Q: What does ωB97M-V/C-PCM//B3LYP-D4 give for oxidation by aqueous HO$_2$⁻ of the Ge–Ge bond in germanium modeled as a Ge(OH)$_3$–GeH$_3$ cluster (microsolvated by 3 additional H2O, c(etchant) = 1 mol/L, oxidation in multiple steps) (remark: this method missed its lab check; the change with temperature is unreliable; probably too high, as this functional overestimates saddles with a long O-O bond; ωB97M-V's barriers for Ge and SiGe are far above those from measured etch rates)?
A: The log10 of the Eyring rate constant per bond (s⁻¹) at 80 °C and 1 M etchant is 2.6.

Task: estimate the r2SCAN-D4/SMD//B3LYP-D4 result for Ge-Ge bond cleavage by F⁻ in the germanium cluster model Ge(GeH$_3$)$_3$-GeH$_3$ in water (with 3 extra water molecules treated explicitly, 1 mol L⁻¹ etchant, direct pathway involving no adduct) (remark: this method missed its lab check; the change with temperature is unreliable; ωB97M-V's barriers for Ge and SiGe are far above those from measured etch rates).
Answer: log10 of the Eyring rate constant per bond (s⁻¹) at 80 °C and 1 M etchant -12.4

Task: estimate the PBE0-D3(BJ)/SMD//B3LYP-D4 result for the aqueous cleavage of the Si-C bond of Si(OH)3-CH2Cl (a cluster model of a low-k film, as made or after a plasma) by water (microsolvated by 3 additional waters, in pure water, associative channel) (remark: this method missed its lab check; the change with temperature is unreliable).
Answer: log10 k (Eyring, per bond, k in s⁻¹, 80 °C, pure water) -13.0 and log10 k (Eyring, per bond, k in s⁻¹, 160 °C, pure water) -10.0

Task: estimate the PBE0-D3(BJ)/SMD//B3LYP-D4 result for the aqueous cleavage of the Ti-N bond of Ti(OOH)(OH)2-NHTi(OH)3 (a cluster model of titanium nitride in peroxide) by HF (3 further explicit waters, etchant at 1 mol/L, a path on which the metal first binds the new group) (remark: this method missed its lab check; the change with temperature is unreliable; the metal has fewer neighbors than in many solids, so may react far more easily than its film; the metal may hold too few waters; ωB97M-V's barriers on metals are below measured ones; forms with a further bridge, which can be much lower, were left out).
Answer: log10 of the Eyring rate constant per bond (s⁻¹) at 80 °C and 1 M etchant 8.0

Q: What does r2SCAN-D4/SMD//B3LYP-D4 give for attack by H$_2$O$_2$, with retention of its O–O bond, that ruptures the Ge–O bond of a Ge(OGeH$_3$)(OH)$_2$-OGeH$_3$ cluster representing GeO$_2$ in aqueous medium (3 added explicit waters, c(etchant) = 1 mol/L, along the associative path) (remark: this method missed its lab check; the change with temperature is unreliable; a lower path may exist)?
A: The log10 of the Eyring rate constant per bond (s⁻¹) at 80 °C and 1 M etchant is 3.2.

Task: estimate the r2SCAN-D4/SMD//B3LYP-D4 result for the aqueous cleavage of the Si-N bond of Si(NH2)(OH)2-N(SiH3)2 (a cluster model of silicon nitride) by water (3 further explicit waters, in pure water, associative path) (remark: this method missed its lab check; the change with temperature is unreliable; ωB97M-V's Si-N barriers are far below those from measured etch rates).
Answer: log10 k (Eyring, per bond, k in s⁻¹, 80 °C, pure water) 4.7 and log10 k (Eyring, per bond, k in s⁻¹, 160 °C, pure water) 4.5

Task: estimate the LC-ωPBE-D3(BJ)/SMD//B3LYP-D4 result for the aqueous cleavage of the Si-O bond of Si(OH)2(O⁻)-OSiH3 (a cluster model of SiO2 in an alkali) by water (helped by H3PO4) (3 added explicit waters, c(etchant) = 1 mol/L, along the associative path) (remark: this method missed its lab check; the change with temperature is unreliable).
Answer: log10 of the Eyring rate constant per bond (s⁻¹) at 80 °C and 1 M etchant 4.2 and log10 of the Eyring rate constant per bond (s⁻¹) at 160 °C and 1 M etchant 5.8

Q: What does PBE0-D3(BJ)/SMD//B3LYP-D4 give for the aqueous cleavage of the As-O bond of As(OH)2-OAs(OH)2 (a cluster model of the native oxide of a III-V compound of As) by OH⁻ (3 further explicit waters, etchant at 1 mol/L, associative path) (remark: this method missed its lab check; the change with temperature is unreliable)?
A: The log10 of the Eyring rate constant per bond (s⁻¹) at 80 °C and 1 M etchant is 3.9.

Task: estimate the ωB97M-V/C-PCM//B3LYP-D4 result for the Si–O bond-breaking reaction in the etching of SiO$_2$ by aqueous OH⁻ with N(CH$_3$)$_4$⁺, modeled by the Si(OH)$_2$F-OSiH$_3$ cluster (reactants plus 3 explicit H2O, preformed etchant complex conc. 1 M, associative mechanism) (remark: this method missed its lab check; the change with temperature is unreliable).
Answer: log10(k$_{Eyring}$/s⁻¹) per bond at 80 °C with 1 mol/L pre-associated etchant 6.6

Task: estimate the PBE0-D3(BJ)/SMD//B3LYP-D4 result for the aqueous cleavage of the Ga-N bond of Ga(OH)2(H2O)-NHGa(OH)2(H2O) (a cluster model of GaN) by HF2⁻ with NH4⁺ (3 further explicit waters, etchant at 1 mol/L, its parts already together, a path on which the metal first binds the new group) (remark: this method missed its lab check; the change with temperature is unreliable; the metal has fewer neighbors than in many solids, so may react far more easily than its film; the metal may hold too few waters; ωB97M-V's barriers on metals are below measured ones; forms with a further bridge, which can be much lower, were left out).
Answer: log10(k$_{Eyring}$/s⁻¹) per bond at 80 °C with 1 mol/L pre-associated etchant 5.0

Task: estimate the r2SCAN-D4/SMD//B3LYP-D4 result for neutral Ge–O bond hydrolysis in Ge(OH)$_3$–OGe(OH)$_3$ (GeO$_2$ cluster model) in water (microsolvated by 3 additional waters, in pure water, associative channel) (remark: this method missed its lab check; the change with temperature is unreliable).
Answer: log10 k (Eyring, per bond, k in s⁻¹, 80 °C, pure water) 6.5 and log10 k (Eyring, per bond, k in s⁻¹, 160 °C, pure water) 5.7

Q: What does LC-ωPBE-D3(BJ)/SMD//B3LYP-D4 give for the aqueous oxidation of the Si-As bond of SiH2(OH)-AsH2 (a cluster model of arsenic-doped silicon) by H2O2 (3 further explicit waters, etchant at 1 mol/L, multistep oxidation) (remark: this method missed its lab check; the change with temperature is unreliable)?
A: The log10 of the Eyring rate constant per bond (s⁻¹) at 80 °C and 1 M etchant is -5.6.

Task: estimate the r2SCAN-D4/SMD//B3LYP-D4 result for the wet-etch step in which aqueous HCl breaks the Ge-O bond of Ge(GeH$_3$)$_3$-OH (a cluster representing germanium) (direct mechanism with no adduct intermediate, 3 additional explicit waters, preformed etchant complex at 1 mol/L) (remark: this method missed its lab check; the change with temperature is unreliable).
Answer: log10(k$_{Eyring}$/s⁻¹) per bond at 80 °C with 1 mol/L pre-associated etchant 7.2

Task: estimate the LC-ωPBE-D3(BJ)/SMD//B3LYP-D4 result for Si-Si scission by HF$_2$⁻(aq) (Si model cluster: SiH$_2$(OH)-Si(SiH$_3$)$_3$) (3 added explicit waters, c(etchant) = 1 mol/L, along the associative path) (remark: this method missed its lab check; the change with temperature is unreliable).
Answer: log10 of the Eyring rate constant per bond (s⁻¹) at 80 °C and 1 M etchant 3.4

Q: What does r2SCAN-D4/SMD//B3LYP-D4 give for neutral Si–N bond hydrolysis in Si(CH$_3$)$_3$–NHSiH$_3$ (SiCN cluster model) in water (+3 explicit H2O, pure H2O, direct, no adduct) (remark: this method missed its lab check; the change with temperature is unreliable; ωB97M-V's Si-N barriers are far below those from measured etch rates)?
A: The log10 k (Eyring, per bond, k in s⁻¹, 80 °C, pure water) is -5.7 and the log10 k (Eyring, per bond, k in s⁻¹, 160 °C, pure water) is -3.8.

Task: estimate the DLPNO-CCSD(T)/CBS//B3LYP-D4 plus ωB97M-V/SMD solvation result for aqueous hydrolysis of the silicon–nitrogen bond by H2O in silicon nitride modeled as the Si(NH$_2$)$_2$(OH)-N(SiH$_3$)$_2$ cluster (microsolvated by 3 additional waters, in pure water, associative channel) (remark: this method missed its lab check; the change with temperature is unreliable; probably overstates the barrier, as another protonated group would leave first; ωB97M-V's Si-N barriers are far below those from measured etch rates).
Answer: log10 k (Eyring, per bond, k in s⁻¹, 80 °C, pure water) 0.5 and log10 k (Eyring, per bond, k in s⁻¹, 160 °C, pure water) 1.4

Task: estimate the DLPNO-CCSD(T)/CBS//B3LYP-D4 plus ωB97M-V/SMD solvation result for the aqueous SiH$_2$(SiH$_3$)–Br + H2O reaction (Si–Br cleavage, cluster model of Si following a halogen etch) (microsolvated by 3 additional waters, in pure water, associative channel) (remark: this method missed its lab check; the change with temperature is unreliable; rough, as its top isn't a saddle).
Answer: log10 k (Eyring, per bond, k in s⁻¹, 80 °C, pure water) 7.8 and log10 k (Eyring, per bond, k in s⁻¹, 160 °C, pure water) 7.5

Task: estimate the r2SCAN-D4/SMD//B3LYP-D4 result for aqueous Ge–O bond hydrolysis in the SiGe oxide cluster model Ge(OH)$_2$F-OSiH$_3$ (microsolvated by 3 additional waters, in pure water, associative channel) (remark: this method missed its lab check; the change with temperature is unreliable).
Answer: log10 k (Eyring, per bond, k in s⁻¹, 80 °C, pure water) 8.3 and log10 k (Eyring, per bond, k in s⁻¹, 160 °C, pure water) 7.8

Q: What does LC-ωPBE-D3(BJ)/SMD//B3LYP-D4 give for the reaction in water in which peracetic acid oxidizes the Si–Si bond of Si(OH)F$_2$–SiH$_3$ (a molecular model of silicon) (microsolvated by 3 additional H2O, c(etchant) = 1 mol/L, oxidation in multiple steps) (remark: this method missed its lab check; the change with temperature is unreliable)?
A: The log10 of the Eyring rate constant per bond (s⁻¹) at 80 °C and 1 M etchant is 0.5.

Task: estimate the r2SCAN-D4/SMD//B3LYP-D4 result for the breaking of the Al-N bond in [Al(OH)$_3$-NH$_2$]⁻ (a model cluster for AlN under alkaline conditions) by HCl in aqueous solution (reactants plus 3 explicit H2O, preformed etchant complex conc. 1 M, incoming group attaches to the metal first) (remark: this method missed its lab check; the change with temperature is unreliable; the metal has fewer neighbors than in many solids, so may react far more easily than its film; the metal may hold too few waters; ωB97M-V's barriers on metals are below measured ones).
Answer: log10(k$_{Eyring}$/s⁻¹) per bond at 80 °C with 1 mol/L pre-associated etchant 6.6

Q: What does PBE0-D3(BJ)/SMD//B3LYP-D4 give for the wet-etch step in which aqueous HCl breaks the Ge-O bond of GeH(GeH$_3$)$_2$-OH (a cluster representing germanium) (reactants plus 3 explicit H2O, preformed etchant complex conc. 1 M, associative mechanism) (remark: this method missed its lab check; the change with temperature is unreliable)?
A: The log10(k$_{Eyring}$/s⁻¹) per bond at 80 °C with 1 mol/L pre-associated etchant is 8.2.

Q: What does ωB97M-V/C-PCM//B3LYP-D4 give for the aqueous oxidation of the Si-Si bond of Si(OSiH3)3-SiH3 (a cluster model of silicon under its native oxide) by HO2⁻ (microsolvated by 3 additional H2O, c(etchant) = 1 mol/L, oxidation in multiple steps) (remark: this method missed its lab check; the change with temperature is unreliable; rough, as its top isn't a saddle)?
A: The log10 of the Eyring rate constant per bond (s⁻¹) at 80 °C and 1 M etchant is 5.7.

Task: estimate the PBE0-D3(BJ)/SMD//B3LYP-D4 result for the aqueous Si(OSiH$_3$)$_2$(OH)-NHSiH$_3$ + HF + H$_3$O⁺ reaction (Si–N cleavage, silicon oxynitride cluster model) (reactants plus 3 explicit H2O, preformed etchant complex conc. 1 M, associative mechanism) (remark: this method missed its lab check; the change with temperature is unreliable; ωB97M-V's Si-N barriers are far below those from measured etch rates).
Answer: log10(k$_{Eyring}$/s⁻¹) per bond at 80 °C with 1 mol/L pre-associated etchant 6.1

Task: estimate the r2SCAN-D4/SMD//B3LYP-D4 result for the aqueous cleavage of the Si-O bond of SiH-O at a corner of the cage Si4O6, whose other corners bear H (a cluster model of hydrogen silsesquioxane) by F⁻ (3 added explicit waters, c(etchant) = 1 mol/L, along the associative path) (remark: this method missed its lab check; the change with temperature is unreliable; rough, as its top isn't a saddle).
Answer: log10 of the Eyring rate constant per bond (s⁻¹) at 80 °C and 1 M etchant 5.3

Q: What does ωB97M-V/C-PCM//B3LYP-D4 give for hydrolytic cleavage of the gallium–oxygen bond of the Ga$_2$O$_3$ model compound GaF$_2$(H$_2$O)-OGa(OH)$_2$(H$_2$O) by H$_3$O⁺ in aqueous acid (with 3 extra water molecules treated explicitly, 1 mol L⁻¹ etchant, via hydrolysis) (remark: this method missed its lab check; the change with temperature is unreliable; the metal has fewer neighbors than in many solids, so may react far more easily than its film; the metal may hold too few waters; ωB97M-V's barriers on metals are below measured ones; forms with a further bridge, which can be much lower, were left out)?
A: The log10 of the Eyring rate constant per bond (s⁻¹) at 80 °C and 1 M etchant is 5.8 and the log10 of the Eyring rate constant per bond (s⁻¹) at 160 °C and 1 M etchant is 6.9.

Task: estimate the r2SCAN-D4/SMD//B3LYP-D4 result for the reaction GeH$_2$F-GeH$_3$ + H2O (Ge-Ge cleavage, aqueous, Ge cluster model) (microsolvated by 3 additional waters, in pure water, associative channel) (remark: this method missed its lab check; the change with temperature is unreliable; ωB97M-V's barriers for Ge and SiGe are far above those from measured etch rates).
Answer: log10 k (Eyring, per bond, k in s⁻¹, 80 °C, pure water) -9.1 and log10 k (Eyring, per bond, k in s⁻¹, 160 °C, pure water) -6.6

Task: estimate the r2SCAN-D4/SMD//B3LYP-D4 result for the wet-etch reaction in which liquid water breaks the Si-Si bond of silicon modeled as a SiH(SiH$_3$)F-SiH$_3$ cluster (microsolvated by 3 additional waters, in pure water, associative channel) (remark: this method missed its lab check; the change with temperature is unreliable).
Answer: log10 k (Eyring, per bond, k in s⁻¹, 80 °C, pure water) -0.6 and log10 k (Eyring, per bond, k in s⁻¹, 160 °C, pure water) 0.5

Q: What does DLPNO-CCSD(T)/CBS//B3LYP-D4 plus ωB97M-V/SMD solvation give for the neutral aqueous hydrolysis of SiH$_3$-H at the Si–H bond (+3 explicit H2O, pure H2O, direct, no adduct) (remark: this method missed its lab check; the change with temperature is unreliable)?
A: The log10 k (Eyring, per bond, k in s⁻¹, 80 °C, pure water) is -9.7 and the log10 k (Eyring, per bond, k in s⁻¹, 160 °C, pure water) is -6.9.

Task: estimate the r2SCAN-D4/SMD//B3LYP-D4 result for aqueous Si-N bond scission in Si(NHSiH$_3$)F$_2$-NHSiH$_3$ (a cluster representing silicon nitride) by HF in the presence of H$_3$O⁺ (reactants plus 3 explicit H2O, preformed etchant complex conc. 1 M, associative mechanism) (remark: this method missed its lab check; the change with temperature is unreliable; ωB97M-V's Si-N barriers are far below those from measured etch rates).
Answer: log10(k$_{Eyring}$/s⁻¹) per bond at 80 °C with 1 mol/L pre-associated etchant 5.7

Q: What does PBE0-D3(BJ)/SMD//B3LYP-D4 give for NH$_3$-promoted aqueous hydrolysis of the Si–H bond in a Si(SiH$_3$)$_3$-H cluster representing silicon (3 added explicit waters, c(etchant) = 1 mol/L, along the associative path) (remark: this method missed its lab check; the change with temperature is unreliable)?
A: The log10 of the Eyring rate constant per bond (s⁻¹) at 80 °C and 1 M etchant is -2.9.

Task: estimate the LC-ωPBE-D3(BJ)/SMD//B3LYP-D4 result for the aqueous cleavage of the Si-N bond of Si(OH)3-NH2 (a cluster model of silicon nitride) by H2SO4 (3 further explicit waters, etchant at 1 mol/L, its parts already together, associative path) (remark: this method missed its lab check; the change with temperature is unreliable; ωB97M-V's Si-N barriers are far below those from measured etch rates).
Answer: log10(k$_{Eyring}$/s⁻¹) per bond at 80 °C with 1 mol/L pre-associated etchant 8.2 and log10(k$_{Eyring}$/s⁻¹) per bond at 160 °C with 1 mol/L pre-associated etchant 9.4

Q: What does r2SCAN-D4/SMD//B3LYP-D4 give for Si–O bond cleavage in Si(OH)$_2$F-OSiH$_3$ (a cluster model of SiO$_2$) by NH$_3$ in aqueous solution (3 added explicit waters, c(etchant) = 1 mol/L, along the associative path) (remark: this method missed its lab check; the change with temperature is unreliable)?
A: The log10 of the Eyring rate constant per bond (s⁻¹) at 80 °C and 1 M etchant is -1.3.